DFT results

monoclinic NaFeCmWO₆ (space group P2₁) was studied in r2SCAN+U shifted to the HSE06 gap, where its n_∞ equals 2.24, its high-frequency dielectric constant ε_∞ equals 5.03, its index of refraction at 589 nm equals 2.39, its Δn(λ → ∞) equals 0.045, its optical birefringence at 589 nm equals 0.080 and its direct absorption edge (α = 1 μm⁻¹) equals 2.50 eV. Within r2SCAN shifted to the HSE06 gap, orthorhombic Ta₂O₂(SO₄)₃ (space group Pna2₁) is found to have a n_∞ of 1.73, a high-frequency dielectric constant ε_∞ of 3.00, an index of refraction at 589 nm of 1.76, a Δn(λ → ∞) of 0.109, an optical birefringence at 589 nm of 0.114 and an Abbe number (ν_d) of 47. triclinic Na₂Mn₃O₇ (space group P-1) was studied in r2SCAN+U shifted to the HSE06 gap, where its n_∞ equals 2.16, its high-frequency dielectric constant ε_∞ equals 4.65, its index of refraction at 589 nm equals 2.26, its Δn(λ → ∞) equals 0.283, its optical birefringence at 589 nm equals 0.332 and its Abbe number (ν_d) equals 16. Ca2Ag2US6 (space group C2/m) was studied in r2SCAN+rVV10 shifted to the HSE06 gap, where its n_∞ equals 2.57, its high-frequency dielectric constant ε_∞ equals 6.63, its index of refraction at 589 nm equals 3.27, its Δn(λ → ∞) equals 0.239, its optical birefringence at 589 nm equals 0.765 and its direct absorption edge (α = 1 μm⁻¹) equals 1.70 eV. RbLiPaCl6 (space group P-31c) was studied in r2SCAN+rVV10 shifted to the HSE06 gap, where its n_∞ equals 1.62, its high-frequency dielectric constant ε_∞ equals 2.61, its index of refraction at 589 nm equals 1.63, its Δn(λ → ∞) equals 0.012, its optical birefringence at 589 nm equals 0.013 and its Abbe number (ν_d) equals 47. Within r2SCAN+rVV10 shifted to the HSE06 gap, monoclinic ordered In₀.₅Al₀.₅I₂ (space group P2₁/m) is found to have a n_∞ of 2.14, a high-frequency dielectric constant ε_∞ of 4.59, an index of refraction at 589 nm of 2.25, a Δn(λ → ∞) of 0.056, an optical birefringence at 589 nm of 0.067 and an Abbe number (ν_d) of 14. Within r2SCAN+U shifted to the HSE06 gap, RbKCoO3 (space group P21/m) is found to have a n_∞ of 2.03, a high-frequency dielectric constant ε_∞ of 4.12, an index of refraction at 589 nm of 2.23, a Δn(λ → ∞) of 0.258, an optical birefringence at 589 nm of 0.413 and a direct absorption edge (α = 1 μm⁻¹) of 2.58 eV. Within r2SCAN+U shifted to the HSE06 gap, Li4MnTiO6 (space group C2) is found to have a n_∞ of 2.12, a high-frequency dielectric constant ε_∞ of 4.48, an index of refraction at 589 nm of 2.19, a Δn(λ → ∞) of 0.132, an optical birefringence at 589 nm of 0.154 and an Abbe number (ν_d) of 21. Within r2SCAN shifted to the HSE06 gap, Li4SnRuO6 (space group C2) is found to have a n_∞ of 2.17, a high-frequency dielectric constant ε_∞ of 4.73, an index of refraction at 589 nm of 3.29, a Δn(λ → ∞) of 0.396, an optical birefringence at 589 nm of 2.451 and a direct absorption edge (α = 1 μm⁻¹) of 2.07 eV. Within r2SCAN+rVV10 shifted to the HSE06 gap, monoclinic CH₆LiN₅O₅ (space group P2₁/c) is found to have a n_∞ of 1.63, a high-frequency dielectric constant ε_∞ of 2.65, an index of refraction at 589 nm of 1.66, a Δn(λ → ∞) of 0.259, an optical birefringence at 589 nm of 0.277 and an Abbe number (ν_d) of 29. monoclinic CsNaOsCl₆ (space group C2) was studied in r2SCAN+rVV10 shifted to the HSE06 gap, where its n_∞ equals 1.76, its high-frequency dielectric constant ε_∞ equals 3.10, its index of refraction at 589 nm equals 1.85, its Δn(λ → ∞) equals 0.030, its optical birefringence at 589 nm equals 0.086 and its direct absorption edge (α = 1 μm⁻¹) equals 1.71 eV. Within r2SCAN+rVV10 shifted to the HSE06 gap, monoclinic SnH₂I₂ (space group C2/m) is found to have a n_∞ of 2.19, a high-frequency dielectric constant ε_∞ of 4.78, an index of refraction at 589 nm of 2.37, a Δn(λ → ∞) of 0.223, an optical birefringence at 589 nm of 0.303 and a direct absorption edge (α = 1 μm⁻¹) of 2.69 eV. monoclinic Rb₂K₂PuO₆ (space group C2/m) was studied in r2SCAN shifted to the HSE06 gap with spin–orbit coupling, where its n_∞ equals 1.82, its high-frequency dielectric constant ε_∞ equals 3.30, its index of refraction at 589 nm equals 1.90, its Δn(λ → ∞) equals 0.035, its optical birefringence at 589 nm equals 0.058 and its direct absorption edge (α = 1 μm⁻¹) equals 2.36 eV. Within r2SCAN+rVV10 shifted to the HSE06 gap, monoclinic KCeBr₄ (space group C2/m) is found to have a n_∞ of 1.65, a high-frequency dielectric constant ε_∞ of 2.74, an index of refraction at 589 nm of 1.67, a Δn(λ → ∞) of 0.057, an optical birefringence at 589 nm of 0.061 and an Abbe number (ν_d) of 51. Within r2SCAN+rVV10 shifted to the HSE06 gap, Rb2SrCaCl6 (space group P21/c) is found to have a n_∞ of 1.62, a high-frequency dielectric constant ε_∞ of 2.62, an index of refraction at 589 nm of 1.64, a Δn(λ → ∞) of 0.002, an optical birefringence at 589 nm of 0.002 and an Abbe number (ν_d) of 48. Rb4U3SnS12 (space group Im-3m) was studied in r2SCAN+rVV10 shifted to the HSE06 gap, where its n_∞ equals 3.51, its high-frequency dielectric constant ε_∞ equals 12.3, its index of refraction at 589 nm equals 2.15, its direct absorption edge (α = 1 μm⁻¹) equals 1.09 eV, its calculated onset energy in excess of the band gap E_g equals 0.03 eV and its direct absorption edge (α = 10 μm⁻¹) equals 1.13 eV.